Simulation summary

Formula  Space group  Functional  TlScO2–InScO2 mixing energy (Ima2 endmembers as reference) [meV/atom]
TlIn3Sc4O8  Pm  DFT-HSE06  -0.949
Tl3InSc4O8  Pm  DFT-HSE06  -1.429